Calculated properties

According to MACE-MPA-0 (machine-learned potential), a sheet of SnSe2 (+1.5% biaxial strain in its plane) (remark: without LO-TO splitting) has a maximum zone-center phonon frequency (no LO-TO splitting) of 213 cm^-1. According to GGA-PBE, orthorhombic CoPdGeSi (#25) (remark: doubtful) has a DOS near EF (about ±0.2 eV) of 0.527 states/eV per atom. According to PBE+U, orthorhombic intermetallic GdNi2Ga10 (#63) has a computed gap between occupied and unoccupied bands at the sampled k-points (may overestimate the band gap, reported as 0 below 0.1 eV) of 0.00 eV. At the rev-vdW-DF2 level, tetragonal MgGe3O4 (#99) shows a volumetric mass density of 4.213 g/cc, a mean nearest-neighbour distance of 2.037 Å, a lattice constant a of 3.707 Å, a lattice parameter c of 8.780 Å and an average nearest-neighbor distance at the 4-coordinate Ge site of 2.103 Å.